{"formula": "Sr2HfZrO6", "sg": "I4/m", "xc": "DFT (r2SCAN)", "density [g/cm³]": 6.51, "energy above competing phases [meV/atom]": 8, "cohesive energy [eV/atom]": 6.88}
{"formula": "Na2Mg3Pb2", "sg": "Ibam", "xc": "DFT (r2SCAN)", "density [g/cm³]": 4.90, "energy above competing phases [meV/atom]": -9, "cohesive energy [eV/atom]": 2.07, "states at Fermi level [per eV per atom]": 0.01}
{"formula": "K4PbO4", "sg": "I-4", "case": "non-spin-polarized", "xc": "DFT (PBE)", "density [g/cm³]": 3.07, "cohesive energy [eV/atom]": 3.26}
{"formula": "Cs3PdSb", "sg": "Cmcm", "xc": "DFT (r2SCAN)", "density [g/cm³]": 4.55, "energy above competing phases [meV/atom]": 73, "cohesive energy [eV/atom]": 2.10}
{"formula": "CdClF", "sg": "Imma", "xc": "DFT (r2SCAN)", "density [g/cm³]": 4.32, "cohesive energy [eV/atom]": 2.97}
{"formula": "barium iodide", "sg": "P4_2/mnm", "xc": "DFT (PBE)", "density [g/cm³]": 3.76, "cohesive energy [eV/atom]": 3.30, "experiment": "BaI2 (Pnma): density = 5.1 g/cm³ (298 K), cohesive energy = 237 kcal/mol"}
{"formula": "Hf2Ta3C4N", "sg": "I4/mmm", "xc": "DFT (r2SCAN)", "density [g/cm³]": 13.92, "cohesive energy [eV/atom]": 8.14, "states at Fermi level [per eV per atom]": 0.29}
{"formula": "K3RuO4", "sg": "P-1", "xc": "DFT (r2SCAN)", "density [g/cm³]": 3.44, "cohesive energy [eV/atom]": 4.00}
{"formula": "CaMg2Bi2", "sg": "P-3m1", "xc": "r2SCAN+rVV10", "density [g/cm³]": 5.66, "energy above competing phases [meV/atom]": -93, "cohesive energy [eV/atom]": 2.89, "experiment": "density = 5.8 g/cm³ (Al2CaSi2 type, direct density measurement)"}
{"formula": "Na2HgF6", "sg": "Fm-3m", "xc": "DFT (r2SCAN)", "density [g/cm³]": 4.60, "cohesive energy [eV/atom]": 2.65}
{"formula": "Rb2PdI3Br", "sg": "Amm2", "xc": "r2SCAN+rVV10", "density [g/cm³]": 4.21, "energy above competing phases [meV/atom]": 32, "cohesive energy [eV/atom]": 2.85}
{"formula": "CoFe4AlO8", "sg": "P-1", "xc": "r2SCAN+U", "density [g/cm³]": 5.01, "energy above competing phases [meV/atom]": 21}
{"formula": "LiNd2RuO6", "sg": "P2_1/c", "xc": "DFT (r2SCAN)", "density [g/cm³]": 6.81, "energy above competing phases [meV/atom]": -46}
{"formula": "Hf3ZrCl4", "sg": "Pm", "xc": "r2SCAN+D4", "density [g/cm³]": 7.15, "energy above competing phases [meV/atom]": 0, "states at Fermi level [per eV per atom]": 0.17}
{"formula": "Ta2WCTe2", "sg": "P3m1", "xc": "r2SCAN+rVV10", "density [g/cm³]": 11.72, "energy above competing phases [meV/atom]": 252, "cohesive energy [eV/atom]": 6.51, "states at Fermi level [per eV per atom]": 0.41}
{"formula": "AgNiF3", "sg": "I4/mcm", "xc": "DFT (r2SCAN)", "density [g/cm³]": 6.19, "energy above competing phases [meV/atom]": -9, "cohesive energy [eV/atom]": 3.87}
{"formula": "LiMnP", "sg": "P4/nmm", "xc": "DFT (r2SCAN)", "density [g/cm³]": 3.14, "energy above competing phases [meV/atom]": -109, "cohesive energy [eV/atom]": 3.50, "experiment": "density = 3.05 g/cm³ (LiMnP type, measured density)"}
{"formula": "KCaBi", "sg": "Pnma", "xc": "DFT (r2SCAN)", "density [g/cm³]": 4.20, "energy above competing phases [meV/atom]": -76, "cohesive energy [eV/atom]": 2.62}
{"formula": "Cs4HgBiP", "sg": "R3m", "xc": "DFT (PBE)", "density [g/cm³]": 4.35, "energy above competing phases [meV/atom]": -14, "cohesive energy [eV/atom]": 1.68}
{"formula": "SrTcO3", "sg": "Pnma", "xc": "DFT (r2SCAN)", "density [g/cm³]": 6.27, "cohesive energy [eV/atom]": 5.74}
{"formula": "LaNiPO", "sg": "P4/nmm", "xc": "r2SCAN+rVV10", "density [g/cm³]": 6.21, "energy above competing phases [meV/atom]": -40, "cohesive energy [eV/atom]": 6.03, "states at Fermi level [per eV per atom]": 0.33}
{"formula": "LiTaF6", "sg": "R-3", "xc": "DFT (r2SCAN)", "density [g/cm³]": 4.71, "energy above competing phases [meV/atom]": -75, "cohesive energy [eV/atom]": 5.34}
{"formula": "LaAuGa", "sg": "P-62m", "case": "non-spin-polarized", "xc": "DFT (r2SCAN)", "density [g/cm³]": 9.67, "cohesive energy [eV/atom]": 4.21, "states at Fermi level [per eV per atom]": 0.41}
{"formula": "LiMn2F5", "sg": "Cmcm", "xc": "r2SCAN+U", "density [g/cm³]": 3.25, "energy above competing phases [meV/atom]": 52}